Simulation summary

Q: What does r2SCAN meta-GGA give for Ac2CuFeO6 in R-3?
A: The volume is 12 Å³/atom.

Q: What does r2SCAN meta-GGA give for tetrasodium silicate in P-42_1c?
A: The density is 2.78 g/cm³, the energy above competing phases is 50 meV/atom and the cohesive energy is 4.49 eV/atom.
As measured, Na4SiO4 (P-1) has a density of 2.5 g/cm³.

Q: What does r2SCAN+rVV10 give for Cu2RbTaTe4 in Ama2?
A: The energy of formation is -0.5 eV/atom.

Task: estimate the HSE06 hybrid DFT result for La2O8Si2Sr in R-3m.
Answer: calculated least direct gap 5.50 eV